{"compound": "CuInO3Sr2Te", "space_group": "P4/nmm", "method": "DFT (PBEsol)", "formation energy from the elements [eV atom⁻¹]": -1.79}
{"compound": "HfO6Pb2Sn", "space_group": "R3", "method": "DFT-LDA", "remark": "doubtful: it includes the strain energy of another functional's geometry", "formation energy from the elements [eV atom⁻¹]": -2.22}
{"compound": "BaSrBiVO6", "space_group": "R3", "method": "hybrid DFT (HSE06)", "formation energy from the elements [eV atom⁻¹]": -2.32}
{"compound": "BaCa2O3", "space_group": "Immm", "method": "WC", "formation energy from the elements [eV atom⁻¹]": -3.02}